[SevenNet-l3i5 (machine-learned potential)] BiNd2O2 (I4/mmm), under biaxial strain of +1% in the (001) plane: energy relative to the unstrained cell = 2.206 meV/atom, mean in-plane stress, positive in tension = 1.524 GPa
[DFT-HSE06] GeSc2SeTe3 (Imm2), pressure: 1 GPa: computed smallest direct gap = 0.850 eV